Calculated properties

| formula | symmetry | method | volume per atom [Å3/atom] |
|---|---|---|---|
| LaYO3 | P21/m | DFT (PBEsol) | 14.6 |